Simulation summary

Task: estimate the ωB97M-V//r²SCAN+rVV10 result for Hf(OiPr)4 adsorbed on dried amorphous SiO2, with strained, exposed Si and 1.4 free OH per nm² (undissociated, 0.34 molecules/nm²) (remark: the same calculation in r2SCAN+rVV10 missed its lab check; one small patch, and a learned potential made the glass; counts from the monomer, though the vapour can be largely dimers; the surface is metastable, as it has a lower form; at best metastable, as a reacted form is lower in r2SCAN+rVV10).
Answer: energy of adsorption, negative when adsorption is favorable -3.60 eV

Q: What does HSE06-D3//r²SCAN+rVV10 give for SiCl4 adsorbed on bare amorphous HfO2 (coverage 0.84 per nm², intact) (remark: not checked against measurements; one small patch, and a learned potential made the glass; at best metastable, as a reacted form is lower in r2SCAN+rVV10)?
A: The energy of adsorption, negative when adsorption is favorable is -1.74 eV.

Q: What does ωB97M-V//r²SCAN+rVV10 give for Sn(NMe2)4 adsorbed on Si(111), with one CH3 on each top Si atom (undissociated, 0.87 molecules/nm²) (remark: not checked against measurements)?
A: The energy of adsorption, negative when adsorption is favorable is -0.61 eV.

Task: estimate the rev-vdW-DF2//r²SCAN+rVV10 result for SiMe3F adsorbed on β-Si3N4(0001) with 6.0 NH2 and 6.0 NH per nm² (undissociated, 0.67 molecules/nm²) (remark: not checked against measurements).
Answer: energy of adsorption, negative when adsorption is favorable -0.37 eV

Q: What does ωB97M-V//r²SCAN+rVV10 give for Pt(MeCp)Me3 adsorbed on amorphous Al2O3 with 7.2 F per nm² (undissociated, 0.90 molecules/nm²) (remark: not checked against measurements; one small patch, and a learned potential made the glass; the surface is metastable, as it has a lower form)?
A: The energy of adsorption, negative when adsorption is favorable is -1.15 eV.

Q: What does RPA@PBEsol//r²SCAN+rVV10 give for SiMe3(NMe2) adsorbed on bare anatase TiO2(101) (undissociated, 0.86 molecules/nm²) (remark: not checked against measurements)?
A: The energy of adsorption, negative when adsorption is favorable is -1.04 eV.

Q: What does optB88-vdW//rev-vdW-DF2 give for Al(CH3)3 adsorbed on Al/Sc-terminated Al3Sc(111) precovered with 8.6 Cl per nm² (1.16 nm² cell) (remark: the same calculation in rev-vdW-DF2 missed its lab check on clean surfaces)?
A: The Ead (negative = bound) is -0.68 eV.

Q: What does r²SCAN+rVV10//rev-vdW-DF2 give for the CH₃CH(CH₃)CH₂CH(CH₃)CH₃/Ru(101̄1) adsorption system (remark: the same calculation in rev-vdW-DF2 missed its lab check)?
A: The Ead (negative = bound) is -1.06 eV and the formation energy ΔEf with respect to gaseous CH₄ and H₂ is 3.19 eV.

Task: estimate the RPBE-D3//r²SCAN+rVV10 result for AlMe2Cl adsorbed on hydroxylated MgO(111), with 13.1 bridging OH per nm² (undissociated, 1.09 molecules/nm²) (remark: not checked against measurements; counts from the monomer, though the vapour can be largely dimers).
Answer: energy of adsorption, negative when adsorption is favorable -2.08 eV

Task: estimate the optB88-vdW//rev-vdW-DF2 result for cyclo[C(CH2)CHCHCHCH] adsorbed on Si-terminated HfSi(210) (axes b < c < a) (remark: the same calculation in rev-vdW-DF2 missed its lab check).
Answer: Ead (negative = bound) -2.45 eV and formation energy ΔEf with respect to gaseous CH₄ and H₂ 5.32 eV

Task: estimate the r²SCAN+rVV10 result for MeCHO adsorbed on bare Mo(110) (coverage 0.89 per nm², intact) (remark: this method missed its lab check).
Answer: energy of adsorption, negative when adsorption is favorable -2.41 eV

Q: What does rev-vdW-DF2 give for SiI3OC(CH3)(CHC(CH3)(O)) adsorbed on Si-terminated MnP-type RhSi(011) (axes b < a < c) (remark: this method missed its lab check; a lower, chelated state may have been missed)?
A: The Ead (negative = bound) is -2.52 eV and the formation energy, gas references CH₄, H₂O, SiH₄, HI and H₂ is 0.39 eV.

Q: What does rev-vdW-DF2 give for HexSH adsorbed on bare Cu(111) (undissociated, 0.67 molecules/nm²) (remark: the same calculation in r2SCAN+rVV10 missed its lab check)?
A: The energy of adsorption, negative when adsorption is favorable is -1.14 eV.

Task: estimate the RPBE-D3//r²SCAN+rVV10 result for H₂O on the (100)-(2×1) face of diamond with one H per dimer atom (undissociated, 0.99 molecules/nm²) (remark: not checked against measurements).
Answer: energy of adsorption, negative when adsorption is favorable -0.15 eV

Q: What does vdW-DF2 give for the NH₃/TiC(100) adsorption system with a bare substrate (undissociated, 0.82 molecules/nm²) (remark: the same calculation in r2SCAN+rVV10 missed its lab check)?
A: The energy of adsorption, negative when adsorption is favorable is -0.78 eV.

Task: estimate the r²SCAN+rVV10 result for O₂(ads) on clean Ir(111) (undissociated, 0.98 molecules/nm²) (remark: this method missed its lab check).
Answer: energy of adsorption, negative when adsorption is favorable -1.36 eV

Q: What does optB88-vdW//rev-vdW-DF2 give for Co(CO)₃(NO) on Si-terminated CoSi₂(111) (remark: the same calculation in rev-vdW-DF2 missed its lab check)?
A: The Ead (negative = bound) is -0.52 eV and the formation energy w.r.t. Co(s) + CH₄(g) + H₂O(g) + NH₃(g) + H₂(g) is 7.72 eV.

Task: estimate the r²SCAN+rVV10 result for SiMe3(NMe2) adsorbed on W(110), with half a layer of O in threefold hollows (2×1) (undissociated, 0.88 molecules/nm²) (remark: not checked against measurements).
Answer: energy of adsorption, negative when adsorption is favorable -0.85 eV

Q: What does r²SCAN+rVV10 give for HfCp(NMe2)3 adsorbed on bare TiN(100) (undissociated, 0.86 molecules/nm²) (remark: this method missed its lab check)?
A: The energy of adsorption, negative when adsorption is favorable is -2.12 eV.

Q: What does RPBE//rev-vdW-DF2 give for NH₃ on Al/Ni-terminated NiAl(110) (remark: the same calculation in rev-vdW-DF2 missed its lab check)?
A: The Ead (negative = bound) is -0.48 eV.

Q: What does r²SCAN+rVV10//rev-vdW-DF2 give for SiBr₂/C54-TiSi₂(111) (Si-terminated, Si precoverage 17.6 nm⁻²) (surface cell area 1.36 nm²) (remark: the same calculation in rev-vdW-DF2 missed its lab check on clean surfaces; the surface itself rearranges; the layer rearranges into a lower form than its reference; the layer has a lower arrangement that the search missed; the search may have missed a lower arrangement of the layer)?
A: The Ead (negative = bound) is -3.17 eV.

Task: estimate the HSE06-D3//r²SCAN+rVV10 result for SiH4 adsorbed on bare monoclinic ZrO2(-111) (coverage 0.75 per nm², intact) (remark: not checked against measurements; at best metastable, as a reacted form is lower in r2SCAN+rVV10).
Answer: energy of adsorption, negative when adsorption is favorable -0.88 eV

Q: What does ωB97M-V//r²SCAN+rVV10 give for dicobalt hexacarbonyl tert-butylacetylene adsorbed on a free monolayer of h-BN (undissociated, 0.74 molecules/nm²) (remark: not checked against measurements)?
A: The energy of adsorption, negative when adsorption is favorable is -0.84 eV.

Q: What does RPBE-D3//r²SCAN+rVV10 give for clean beta-phase Ga₂O₃(010) substrate after HfCl₄ adsorption (undissociated, 0.73 molecules/nm²) (remark: not checked against measurements; the surface is metastable, as it has a lower form; at best metastable, as a reacted form is lower in r2SCAN+rVV10; a bond of the surface opens)?
A: The energy of adsorption, negative when adsorption is favorable is -2.99 eV.